RPBE//r2SCAN+rVV10 run on α-cristobalite SiO2(101) with 4.9 single silanols per nm², reaction O-HfCl3* + AcOH → O-HfCl2(OAc)* + HCl (co-reactant's ligand exchange; following O-H* + HfCl4 → O-HfCl3* + HCl; the grafted Hf is bonded to one O and one OH of the surface), 1.63 nm² cell (remark: not checked against measurements) finished: adsorption energy of the reactant before it reacts (negative values mean binding) = -0.41 eV, E_rxn (separated products vs. separated reactants) = -0.04 eV